{"formula": "Zn2SnO4 (P4122) with W on 25% of the Sn sites (3.1×10²¹ cm⁻³)", "case": "periodic array of neutral dopants, at the undoped r2SCAN lattice, no spin-orbit coupling", "xc": "TASK on r2SCAN geometries", "remark": "not checked against measurements", "mean energy of the minority-spin W d level in the conduction band (above the valence band edge) [eV]": 5.57, "bottom of the minority-spin W d level in the conduction band (above the valence band edge) [eV]": 4.91, "top of the minority-spin W d level in the conduction band (above the valence band edge) [eV]": 6.44, "filling of the minority-spin W d level in the conduction band [%]": 0.0, "share on W of the minority-spin W d level in the conduction band [%]": 63}
{"formula": "hydroxylated wurtzite ZnO(0001) (5.6 bridging OH/nm²)", "case": "surface Zn atom (bonded to H and 3 O; 1.4 Å below the adsorbate-free surface's top heavy atom) beside intact adsorbed trisilylamine, coverage 0.92 per nm²", "xc": "r2SCAN ΔSCF on r2SCAN+rVV10 geometries", "remark": "its lab check passed, but had no case like this; the slab has an unscreened polarization field; the slab's own field lowers the top's lines by roughly 0.2 eV against the substrate's; its calibration, in a metal, may not carry over; at best metastable, as a reacted form is lower; a bond of the surface opens", "core-level Zn 2p3/2 binding energy (from the vacuum level of the adsorbate-free surface, calibrated to one measured line) [eV]": 1024.43}
{"formula": "α-cristobalite SiO2(101) at a single-silanol coverage of 4.9 groups/nm²", "case": "etch step (*O)Si(CH3)3 + HF(g) + H2O(g) → *OH + H2O(g) + SiF(CH3)3(g) (HF breaking the last Si-O back bond, with H2O as the proton's relay), 1.63 nm² cell", "xc": "HSE06-D3(BJ)//r2SCAN+rVV10 with a CCSD(T) cluster correction", "remark": "not checked against measurements", "co-adsorption energy of both molecules before reaction (negative if bound) [eV]": -1.35, "reaction energy (from the separated reactants to the separated products) [eV]": 0.00, "reaction energy (from the separated reactants to the adsorbed products, before desorption) [eV]": -1.12, "desorption energy of both gaseous products [eV]": 1.12}
{"formula": "amorphous-phase Ga2O3", "case": "O atom (bonded to 3 Ga; 3.63 Å from the defect) at an O vacancy holding one H (charge +1; as H on metal; the missing O was bonded to 3 Ga; nearest metals Ga at 1.9 Å, Ga at 2.1 Å, Ga at 2.1 Å, Ga at 3.0 Å and Ga at 3.2 Å)", "xc": "r2SCAN meta-GGA", "remark": "such values missed their lab check; a learned potential made the glass", "quadrupole coupling C_Q of ¹⁷O [MHz]": 5.18, "field-gradient asymmetry η": 0.77}
{"formula": "aqueous cleavage of the Sn-O bond of Sn(OH)3-OZn(OH)(H2O)2 (a cluster model of an oxide of In, Ga, Zn or Sn, such as IGZO or ITO) by HF with H3O⁺", "case": "3 further explicit waters, etchant at 1 mol/L, its parts already together, a path on which the metal first binds the new group", "xc": "ωB97M-V/C-PCM//B3LYP-D4", "remark": "this method missed its lab check; the change with temperature is unreliable; the metal has fewer neighbors than in many solids, so may react far more easily than its film; the metal may hold too few waters; ωB97M-V's barriers on metals are below measured ones; forms with a further bridge, which can be much lower, were left out", "log10 of the Eyring rate per bond in s⁻¹ (80 °C, 1 mol/L of preassociated etchant)": 5.1}
{"formula": "orthorhombic iridium monosilicide (IrSi)", "sg": "Pnma", "case": "Cd substituting for Si", "xc": "RPBE on r2SCAN geometries", "remark": "not checked against measurements", "solution energy (against bulk Cd and bulk Si) [eV]": 2.79}
{"formula": "a-In–Ga–Zn–O with cation ratio In:Ga:Zn = 1:3:6", "case": "Zn atom (neighbours O at 1.83 and 1.87 Å; nearest metal Ga at 2.62 Å; 2.04 Å from the defect) at an O vacancy holding one H (charge 0; as H on metal; the missing O was bonded to 2 Ga and 2 Zn; nearest metals Zn at 2.0 Å, Zn at 2.1 Å, Ga at 2.1 Å, Ga at 2.3 Å and Zn at 3.1 Å)", "xc": "r2SCAN meta-GGA", "remark": "a learned potential made the glass; this form is never the stable one in HSE06", "net s spin on the atom (in its PAW sphere) [electrons]": 0.037, "net p spin on the atom (in its PAW sphere) [electrons]": 0.060, "net d spin on the atom (in its PAW sphere) [electrons]": 0.028}
{"formula": "formation of IrH(Me-amd)(CH3O)(CO) from Ir(Me-amd)(CO) and CH3OH by gas-phase oxidative addition", "case": "Me-amd: N,N'-dimethylacetamidinate", "xc": "ωB97X-D3(BJ)", "Hirshfeld charge on the Ir in the first reactant [e]": 0.06, "O-H distance (reacting bond in the second reactant) [Å]": 0.96, "O-H Mayer bond order (reacting bond in the second reactant)": 0.98, "Hirshfeld charge on the O in the second reactant [e]": -0.26}
{"formula": "cubic carbon (C)", "sg": "Fd-3m", "case": "substitutional S adjacent to a vacancy, net spin 1 μB at charge -1 and 0 μB at charge -2", "xc": "r2SCAN meta-GGA", "remark": "this method missed its lab check", "transition level above valence band (-1/-2) [eV]": 4.00, "transition level below conduction band (-1/-2) [eV]": 0.36}
{"formula": "SiH2Cl2* → SiH2Cl* + Cl* over Si-terminated NbSi2(10-12) in the presence of 3.9 N(CH3)2 per nm²", "case": "1.53 nm² cell", "xc": "r2SCAN+rVV10//rev-vdW-DF2", "remark": "the same calculation in rev-vdW-DF2 missed its lab check on clean surfaces' barriers; an adsorbed state may be short-lived; it may split as it lands; the barrier may be far too high, as the path may not begin at the reactant's lowest pose; the layer rearranges into a higher form than its reference, and a lower one may exist; getting through the layer probably has a higher barrier; the saddle is mainly another motion than the bond's breaking; further bonds break past the saddle", "activation barrier from the adsorbed reactant [eV]": 0.40}
{"formula": "clean TiN(100) surface", "case": "etch step O2(g) → 2 O (each on 1 Ti) (O2 breaking its O-O bond), 1.16 nm² cell", "xc": "rev-vdW-DF2//r2SCAN+rVV10", "remark": "not checked against measurements", "adsorption energy before reaction (negative if bound) [eV]": -3.04, "reaction energy (from the separated reactants to the product) [eV]": -5.68}
{"formula": "h-BN", "sg": "P63/mmc", "case": "Al on B's site next to N on B's site, at the measured lattice, charge -1, spin 1/2, about C1 symmetry, nucleus: Al with 3 N at 1.80 Å, part of the defect, 2.41 Å from the atom with the most spin", "xc": "HSE06 hybrid DFT", "remark": "this charge is never the stable one; a lower, rearranged state exists; the isotropic part lacks core polarization", "principal ²⁷Al hyperfine value (smallest in size) [MHz]": 375, "principal ²⁷Al hyperfine value (middle in size) [MHz]": 377, "principal ²⁷Al hyperfine value (largest in size) [MHz]": 464}
{"formula": "surface reaction SiH(CH3)3_ads → Si(CH3)3_ads + H_ads on Ru(0001) with 11.8 × 10¹⁴ cm⁻² of preadsorbed F", "case": "1.02 nm² cell", "xc": "RPBE//rev-vdW-DF2", "remark": "the barrier may be too high, as the path starts above the reactants' lowest state; the reactant is unbound in this method, so this means little", "activation barrier from the adsorbed reactant [eV]": 1.66}
{"formula": "alpha-alumina", "case": "Te substituting for O, net spin 0 μB at charge +2 and 1 μB at charge +1", "xc": "r2SCAN meta-GGA", "remark": "such values missed their lab check", "emission width at 0 K (electron capture at charge +2) [eV]": 0.76, "emission width at 0 K (hole capture at charge +1) [eV]": 0.65}
{"formula": "ruthenium incorporated on nickel sites at the Σ9 symmetric tilt GB (plane (221), rotation axis [1-10]) in CsCl-type NiAl", "case": "4.06 solute atoms per nm²", "xc": "r2SCAN meta-GGA", "remark": "a lower structure may exist; the solute's site lies off the boundary plane", "shortest Ru-Al distance [Å]": 2.49, "shortest Ru-Ni distance [Å]": 2.68, "Bader charge of the Ru solute [e]": -3.00, "expansion normal to the boundary, relative to the clean one [Å]": 0.03}
{"formula": "reaction TiCpCl3* → TiCl3* + (Cp)* on Al-terminated Al3Ti(110) precovered with 2.9 CH3CH(CH2)CH3 per nm²", "case": "1.4 nm² cell", "xc": "rev-vdW-DF2", "remark": "this method missed its lab check on clean surfaces' barriers; the barrier may be too high, as the path starts above the reactants' lowest state; the layer rearranges into a higher form than its reference, and a lower one may exist; the search may have missed a lower arrangement of the layer; the clean surface's value is doubtful", "energy of the transition state less that on the clean surface, both relative to the gas [eV]": 1.18}